* Sr4MgZnSb4 (space group Cm): DFT-r2SCAN volume 33.4 Å³ per atom
* HfPdAs (space group P-62m), (10-10) surface, 17.2 Å film: r2SCAN+SOC (remark: doubtful: it includes the strain energy of another functional's geometry) surface energy 1.56 J/m²
* h-tungsten trioxide (space group No. 191), Mn substitutional on W (MnW), 11.1% Mn doping: DFT-r2SCAN lattice constant a 7.345 Å, lattice constant c 3.798 Å, mean distance from the doped site to its 6 nearest neighbours 1.850 Å, change in volume per atom -1.095 %
* ZnIn₂SSe₃ (space group No. 1), Sb substitutional on Se (SbSe) (site 2 of 3), 1 of 15 replaced: PET-OMat-S (machine-learned potential) substitution energy 1.82 eV
* YScAlInN₄ (space group No. 10), neutral Y-on-Sc antisite (YSc), 32-atom simulation cell, with respect to the elemental phases: rSCAN (remark: doubtful: it includes the strain energy of another functional's geometry) defect formation energy 0.84 eV
* La₂PtN₂ (space group No. 139), C substitutional on N (CN), 1 of 10 replaced: SOGGA substitution energy 3.02 eV
* Rb2PdP2 (space group Cmcm), (100) surface, 6.5 Å film: HSEsol theoretical band gap 1.14 eV
* 4Ha-niobium diselenide, Bi substitutional on Se (BiSe) (site 4 of 4), 1 of 24 replaced: GFN1-xTB (tight binding) (remark: doubtful: the average over energy may be far from the value at the Fermi level itself, and can even change the other way) density of states within about 0.4 eV of the Fermi level 1.055 states/eV per atom
* RuPdAs (space group No. 216), (110) face, 6.1 Å thick: PET-MAD-S 1.6 (machine-learned potential) surface energy 1.61 J/m²
* HfFePdAl (space group No. 119), neutral Pd-on-Hf antisite (PdHf), 32-atom simulation cell, with respect to the elemental phases: PET-OMat-S (machine-learned potential) defect formation energy 0.81 eV
* Au₇Sb₃ (space group No. 2), neutral Au-on-Sb antisite (AuSb) (10-fold site), 30-atom supercell, Au-rich conditions: DFT-HSE06 (remark: doubtful: it includes the strain energy of another functional's geometry) defect formation energy 0.02 eV
* MgCdZnSe3 (space group P3m1), (11-20) surface, 8.3 Å film: DFT (LDA) ionization potential 6.05 eV